First-principles data

[r2SCAN+rVV10] vanadium ditelluride (P-6m2, hexagonal), +2% biaxial strain in the (0001) plane: lattice constant a = 3.676 Å, lattice constant c = 21.23 Å, density = 6.136 g/cm³, mean distance to the nearest neighbour = 2.725 Å, shortest distance from V to its first shell of neighbours = 2.725 Å, longest distance from V to its first shell of neighbours = 2.727 Å